First-principles data

Q: What does r2SCAN give for a complex of a H interstitial and a H interstitial in alpha-gallium mononitride (charge 0, C3v symmetry, atom: one of the defect's two H, with 1 H as neighbours)?
A: The on-site IFC along the stiffest principal axis (rest of the lattice fixed) is 37.0 eV/Å², the self-force constant along the middle principal axis with the rest of the lattice frozen is 4.33 eV/Å², the on-site force constant along the softest direction (all other atoms fixed) is 4.27 eV/Å² and the decrease in harmonic zero-point energy on replacing hydrogen with deuterium is 83 meV.

Task: estimate the r2SCAN result for a complex of a C self-interstitial and a C antisite on the Si site in 4H-carborundum (4H polytype, charge +2, Cs symmetry, atom: one of the defect's two C, with 3 C as neighbours).
Answer: on-site IFC along the stiffest principal axis (rest of the lattice fixed) 55.1 eV/Å², self-force constant along the middle principal axis with the rest of the lattice frozen 35.9 eV/Å² and on-site force constant along the softest direction (all other atoms fixed) 20.1 eV/Å²

Q: What does r2SCAN give for a complex of an O self-interstitial and a Ti-for-Ga substitution in monoclinic gallium sesquioxide (charge +1, at a 6-fold site of Ga and a 3-fold site of O, C1 symmetry, atom: the defect's O, with 1 O, 1 Ti and 1 Ga as neighbours)?
A: The on-site IFC along the stiffest principal axis (rest of the lattice fixed) is 21.8 eV/Å², the self-force constant along the middle principal axis with the rest of the lattice frozen is 10.5 eV/Å² and the on-site force constant along the softest direction (all other atoms fixed) is 5.44 eV/Å².

Q: What does r2SCAN give for B on Si's site next to a vacancy of N in beta-Si3N4 in P63/m (charge 0, Cs symmetry, atom: the defect's B, with 3 N as neighbours)?
A: The on-site IFC along the stiffest principal axis (rest of the lattice fixed) is 38.0 eV/Å², the self-force constant along the middle principal axis with the rest of the lattice frozen is 33.4 eV/Å² and the on-site force constant along the softest direction (all other atoms fixed) is 14.1 eV/Å².

Q: What does r2SCAN give for a complex of a Si-for-Hf substitution and a C-for-O substitution in monoclinic hafnium(IV) oxide in P21/c, #14 (charge -2, at a 4-fold site of O, C1 symmetry, atom: the defect's Si, with 3 O and 1 C as neighbours)?
A: The on-site IFC along the stiffest principal axis (rest of the lattice fixed) is 34.4 eV/Å², the self-force constant along the middle principal axis with the rest of the lattice frozen is 30.1 eV/Å² and the on-site force constant along the softest direction (all other atoms fixed) is 19.6 eV/Å².

Task: estimate the r2SCAN result for a complex of a H interstitial and a Ta-for-Zr substitution in monoclinic zirconium(IV) oxide (charge 0, C1 symmetry, atom: the defect's H, with 1 Ta, 2 O and 1 Zr as neighbours).
Answer: on-site IFC along the stiffest principal axis (rest of the lattice fixed) 13.0 eV/Å², self-force constant along the middle principal axis with the rest of the lattice frozen 5.61 eV/Å², on-site force constant along the softest direction (all other atoms fixed) 3.49 eV/Å² and decrease in harmonic zero-point energy on replacing hydrogen with deuterium 73 meV

Q: What does r2SCAN give for a complex of a N interstitial and substitutional Ge in diamond cubic elemental silicon in Fd-3m, #227 (charge 0, Cs symmetry, atom: the defect's N, with 3 Si as neighbours) (remark: further local modes may be missing)?
A: The on-site IFC along the stiffest principal axis (rest of the lattice fixed) is 32.1 eV/Å², the self-force constant along the middle principal axis with the rest of the lattice frozen is 23.8 eV/Å² and the on-site force constant along the softest direction (all other atoms fixed) is 3.73 eV/Å².

Task: estimate the r2SCAN result for interstitial B in α-quartz SiO2 in P3221 (charge +3, C2 symmetry, atom: the defect's B, with 4 O as neighbours).
Answer: on-site IFC along the stiffest principal axis (rest of the lattice fixed) 34.3 eV/Å², self-force constant along the middle principal axis with the rest of the lattice frozen 21.6 eV/Å² and on-site force constant along the softest direction (all other atoms fixed) 20.3 eV/Å²

Task: estimate the r2SCAN result for a complex of a Si-for-Al substitution and a C-for-O substitution in alpha-aluminum(III) oxide in R-3c, #167 (charge -1, C1 symmetry, atom: the defect's Si, with 1 C and 5 O as neighbours).
Answer: on-site IFC along the stiffest principal axis (rest of the lattice fixed) 37.7 eV/Å², self-force constant along the middle principal axis with the rest of the lattice frozen 20.0 eV/Å² and on-site force constant along the softest direction (all other atoms fixed) 15.0 eV/Å²

Q: What does r2SCAN give for Al on Y's site next to a vacancy of Y in cubic Y2O3 in Ia-3 (charge -3, C1 symmetry, atom: the defect's Al, with 4 O as neighbours)?
A: The on-site IFC along the stiffest principal axis (rest of the lattice fixed) is 26.3 eV/Å², the self-force constant along the middle principal axis with the rest of the lattice frozen is 20.0 eV/Å² and the on-site force constant along the softest direction (all other atoms fixed) is 15.1 eV/Å².